{"formula": "BAs (F-43m) with Se on 3.12% of the As sites (1.1×10²¹ cm⁻³)", "case": "periodic array of neutral dopants, at the undoped r2SCAN lattice, no spin-orbit coupling", "xc": "LAK on r2SCAN geometries", "remark": "the same calculation in HSE06 missed its lab check", "theoretical Eg(charged) − Eg(neutral) for the undoped host with as many extra electrons in jellium [eV]": -0.009, "electron optical effective mass (undoped host, same electron concentration, jellium background) [m₀]": 0.377, "unscreened plasma energy ħω_p of the undoped host at the same electron density in jellium [eV]": 2.04}